At the r²SCAN+rVV10 level, the reaction C2H4(g) → C2H4* (addition to dangling bonds; one C atom bonds to each site) at the two atoms of one dimer (bare Si and bare Si) on otherwise H-covered Si(001)-2×1 (2.36 nm² cell) shows a distance between C and Si at the transition state, the shorter of two bonds the reaction forms of 2.09 Å, a TS bond distance C-Si, longer of the two bonds formed in the reaction of 2.90 Å and a lower bound on the imaginary frequency of the transition state of 149 cm^-1.
At the PBE0-D3(BJ) level, the gas-phase reaction WO2F2 + H2 → WO2HF + HF (remark: not checked against measurements) shows an enthalpy of activation at 298 K (one step, relative to separated reactants) of 129.8 kJ/mol and a ΔS$_{act}$ at 298 K, 1 bar (one step, reactants at infinite separation) of -114 J/(mol K).
According to optB88-vdW//rev-vdW-DF2, the bond-breaking step that turns adsorbed Al(CH$_{3}$)$_{2}$Cl$_{2}$ into adsorbed Al(CH$_{3}$)$_{2}$Cl plus chlorine adatom on Al/Rh-terminated RhAl(110) (remark: this method puts whole depositions too far uphill) has a reaction energy relative to isolated adsorbed species, without coadsorbate interactions of -0.29 eV.
At the rev-vdW-DF2 level, Co(CO) adsorbed on Co/Si-terminated CoSi2(110) shows a d$_{min}$(Co–Si), adsorbate Co to surface Si of 2.44 Å, a shortest adsorbate-surface Co-Co bond length of 2.67 Å, a Co–C bond length in the adsorbate of 1.75 Å and a C–O bond length in the adsorbate of 1.15 Å.
According to r²SCAN ΔSCF on r²SCAN+rVV10 geometries, a Cl atom (bonded to Hf of the surface) of reacted Si(nPr)Cl3 (split into C3H7Cl2Si (on O) and Cl (on Hf)) on non-crystalline HfO$_{2}$ carrying 6.7 OH per nm² of surface (coverage 0.84 × 10¹⁴ cm⁻²) (remark: its lab check passed, but had no case like this; one small patch, and a learned potential made the glass; other products may be lower) has a Cl 2p3/2 core-level binding energy (CLBE, from the surface's pre-adsorption vacuum level, aligned to one measured peak) of 202.77 eV.
According to r2SCAN meta-GGA, an In atom (bonded to 5 O; 3.50 Å from the defect) at interstitial H (charge -1; as H on metal; nearest metals Ga at 1.6 Å, In at 2.2 Å, Ga at 3.0 Å, Zn at 3.0 Å and Ga at 3.3 Å) in amorphous In-Ga-Zn oxide (In:Ga:Zn = 2:3:1) (remark: not checked against measurements; a learned potential made the glass; usually not the lowest form at this charge; includes a lasting rearrangement of the glass; without the cell's charged background, about 0.2 eV higher per unit of positive charge; with the core hole its sign may differ) has an In 1s binding energy shift without final-state effects, relative to the In average in the defect-free film of 0.51 eV and an initial-state ΔBE(In 1s) vs. the same atom without the defect of 0.05 eV.
According to transition-state theory on optB88-vdW//r²SCAN+rVV10, the reaction MoF6 → MoF5* + F* at a full inhibitor layer of trimethoxy(propyl)silane (bound by Si(nPr)(OMe)3 → SiC5H13O2* + CH2O* + ½ H2; 2.0 per nm²), less one molecule per cell, on bare (110) face of tungsten (1.48 nm² surface unit cell, gas-phase pressure of 10 Pa) (remark: not checked against measurements; from a constrained structure, not a true saddle; other bonds change too; the reference layer relaxed to a lower form; with estimated vibrations) has a base-10 logarithm of the per-site net rate in s⁻¹ at 250 °C, assuming no competing reactions of 4.2, a base-10 logarithm of the per-site net rate in s⁻¹ at 400 °C, assuming no competing reactions of 4.1 and a base-10 logarithm of the per-site net rate in s⁻¹ at 550 °C, assuming no competing reactions of 4.1.
According to HSE06 on r²SCAN geometries, an O atom (bonded to 1 Ga and 2 Zn; 2.74 Å from the defect) at an O vacancy holding one H (charge -1; as H on metal; the missing O was bonded to 1 In and 3 Zn; nearest metals Zn at 1.7 Å, In at 2.0 Å, Zn at 2.3 Å, Zn at 3.1 Å and Zn at 3.2 Å) in low-density a-InGaZnO$_{4}$ (ρ = 4.75 g/cm³) (remark: such values missed their lab check; a learned potential made the glass; it may ionize in a larger cell; metals trap two of the electrons, and in HSE06 such forms are almost never as stable as charge +1) has an electric quadrupole coupling constant C_Q of the O-17 nucleus of 5.71 MHz.